| crystal | symmetry | case | theory | result | lab value |
|---|---|---|---|---|---|
| SnBr2 | C2/m | - | r2SCAN+rVV10 | ρ_calc 4.94 g/cm3; energy above the convex hull of competing phases 13 meV/atom; atomisation energy per atom 2.96 eV per atom | SnBr2 (Pnma): density 4.92 g/cm³, cohesive energy 193 kcal/mol (298 K) |
| LaNi2B2 | I4/mmm | - | DFT-PBE | ρ_calc 6.81 g/cm3; atomisation energy per atom 5.61 eV per atom; density of states at the Fermi energy 0.73 per eV per atom | - |
| CsCdBr3 | Pm-3m, no. 221 | - | DFT-PBE | ρ_calc 4.55 g/cm3; energy above the convex hull of competing phases 33 meV/atom; atomisation energy per atom 2.37 eV per atom | CsCdBr3 (hexagonal, P63/mmc): density 4.77 g/cm³ |
| Hg3Au2S4 | I222, no. 23 | nonmagnetic calculation | r2SCAN+rVV10 | ρ_calc 8.46 g/cm3; atomisation energy per atom 2.61 eV per atom | - |